{"compound": "BiMgTl", "space_group": "F-43m, No. 216", "method": "LDA", "average volume per atom [Å³/atom]": 28}
{"compound": "CdIn2O6Sn", "space_group": "R3, No. 146", "method": "PBEsol", "average volume per atom [Å³/atom]": 13}